DFT results

formula	symmetry	method	result
Au3ZnSb2	I4/mmm	r2SCAN	plasma frequency 7.97 eV; rms Fermi velocity 11.4 ×10⁵ m/s; resistivity times mean free path 9.28 ×10⁻¹⁶ Ω m²; lowest plasma frequency 7.89 eV; highest plasma frequency 8.01 eV; resistivity times mean free path along best axis 8.90 ×10⁻¹⁶ Ω m²
SrMg2Al2N4	Cm	r2SCAN	shear modulus 90.1 GPa; Young's modulus 222 GPa; Poisson ratio 0.23; density 3.69 g/cm³; hydrostatic bulk modulus 138 GPa; universal anisotropy index 0.14
CsKZrSe3	C2/c	r2SCAN+rVV10	electron mass (at 7° from [10−1]) 1.1 m_e; electron mass (at 3° from [101]) 3.0 m_e; electron mass (along b) 3.6 m_e
LaRh2Bi2	P4/nmm	r2SCAN	field gradient Vzz (La) 2.12 ×10²¹ V/m²; field gradient's asymmetry (La) 0.00; quadrupole coupling size (La) 10.5 MHz; highest NQR line (La) 2.26 MHz
Ba4SrNb3O12	Im-3m	r2SCAN	mean Bader charge (Ba) 1.60 e; mean Bader charge (Sr) 1.54 e; mean Bader charge (Nb) 2.71 e; mean Bader charge (O) -1.34 e
Nb2NiIr	P4/mmm	r2SCAN	colour CIELAB (L*) 84; colour CIELAB (a*) -1; colour CIELAB (b*) 3; colour CIELAB (C*) 3
Zr3NiRu2Ga3	P-62m	r2SCAN	colour CIELAB (L*) 77; colour CIELAB (a*) 0.00; colour CIELAB (b*) -2; colour CIELAB (C*) 2
K(NH3)2Br	C2/c	r2SCAN+rVV10	volume 12.5 Å³/atom